DFT results

According to r²SCAN on r²SCAN+rVV10 geometries, a surface Rh atom (bonded to 9 Rh, and to Zn of the adsorbate; level with the adsorbate-free surface's top heavy atom; one of 3 alike) beside reacted ZnEt2 (split into C2H5Zn (on Rh) and C2H5 (on Rh)) on bare Rh(111) (coverage 1.01 per nm²) (remark: other products may be lower) has a Bader charge of Rh (ground state) of -0.14 e and a Bader charge of Rh (with the core hole, counting its charge) of -0.24 e.